Calculated properties

cubic PdCoSi [F-43m, No. 216]; SOGGA; ΔE_f -0.5 eV/atom
Ga4Al3As3Sb4 [R3m]; LDA (remark: doubtful: it includes the strain energy of another functional's geometry); ΔE_f -0.2 eV/atom
tetragonal Y4CS3 [I4/mmm, No. 139]; r²SCAN; DOS within ~0.2 eV of E_F 0.294 states/eV per atom
monoclinic Cu4Si2S4TeSe [Cm, No. 8]; PBEsol+D3; ΔE_f -0.4 eV/atom
trigonal W2NiCoSb4 [P-3m1, No. 164]; SevenNet-l3i5 (machine-learned potential) (remark: doubtful: it relaxed to a cell whose proportions differ from the given one's by over 8%); Voigt–Reuss–Hill shear modulus 18.06 GPa; polycrystalline Young's modulus (Hill) 51.20 GPa; elastic stiffness c11 105.6 GPa; elastic stiffness c12 99.89 GPa; elastic stiffness c13 118.0 GPa; elastic stiffness c33 152.9 GPa
In3Ga3SSe5 [Cm]; r²SCAN; directionally averaged hole effective mass (harmonic mean) 0.318 m_e
orthorhombic Cu2V [Immm, No. 71]; PET-OMat-S (machine-learned potential); ΔE_f 0.1 eV/atom
rhombohedral Zn5S3Te2 [R3m, No. 160]; GAM; ΔE_f -0.5 eV/atom